Simulation summary

compound, symmetry, case, theory, remark, result
HfZrH4, C2/m, "(010) surface, 7.0 Å film", GGA-PBEsol, -, calculated band gap 0.00 eV
NiPd, P4mm, "Ag substituting for Pd (site 2 of 3), 16.7% Ag", LDA, "doubtful: the average over energy may be far from the value at the Fermi level itself, and can even change the other way", spin polarisation near the Fermi level -54.88 %